Calculated properties

diamond cubic Si (space group Fd-3m), interstitial Li, charge +1 by DFT (r2SCAN) → Li–Si interatomic distance (4 closest Si neighbours) 2.44 angstrom, radial force constant kr between Li and each of its 4 nearest Si neighbours 2.8 eV/Å², 5th to 10th shortest Li–Si interatomic distance 2.74 angstrom, Li–Si stretching force constant for the 5th to 10th nearest Si atoms 0.9 eV/Å²
4H-CSi, Li dopant on a C site, 4H, Li_C(k), q = +3, Li atom relaxed off-site, akin to an Li_i–vacancy complex by DFT (r2SCAN) → Li–Si distance (3rd to 5th nearest Si among the neighbors of Li and of its initial site) 2.36 angstrom, k_stretch(Li–Si) for the 3rd–5th closest Si to Li among those adjacent to it or to its initial site 3.6 eV/Å², Li–Si distance (6th nearest Si among the neighbors of Li and of its original site) 2.39 angstrom, Li–Si stretching force constant for the 6th nearest Si among the neighbors of Li and of its initial site 3.2 eV/Å², Li–Si distance (7th nearest Si among the neighbors of Li and of its original site) 3.69 angstrom, Li–Si stretching force constant for the 7th nearest Si among the neighbors of Li and of its initial site -0.1 eV/Å²